HSE06 on r²SCAN geometries predicts that a Zn atom (bonded to 5 O at 1.93 to 2.27 Å) in amorphous InGaZnO4 (cooled at 270 K/ps) (defect-free, quenched sample 4) (remark: such values missed their lab check; a learned potential made the glass) has a ⁶⁷Zn NQCC (C_Q) of 24.1 MHz.